First-principles data

Task: estimate the r2SCAN result for LaFeAl3 [Pm-3m].
Answer: mean combined spin moment of each Fe atom and the polarization it induces 0.73 μB